DFT results

[PET-OMat-S (machine-learned potential)] ordered PbCd3Se2Te1.5S0.5 (space group Fmm2, #42): volume = 34.2 Å³ per atom